Simulation summary

DFT (r2SCAN) predicts that monoclinic Ag2CaLa2Se6Sr (Pm) has an atomic volume of 27.3 A^3/atom.
evGW0@r2SCAN gives La2STeH2 (P-3m1) (+1% uniaxial strain along [1-100]) a calculated minimum direct band gap of 3.193 eV.
DFT (r2SCAN) predicts that tetragonal GeNa2Te4Zn (I-4) (in the unit cell of Na2ZnSnTe4) has a calculated minimum direct band gap of 1.551 eV.
HLE17 predicts that triclinic C22H19NOSe (P1) has a calculated band gap Eg of 2.23 eV.